Calculations on Mn4Nb2O9 in P-3c1, no. 165 with DFT (PBE) (remark: in its own antiferromagnetic order) yield a net magnetic moment of 0.0 μB per atom.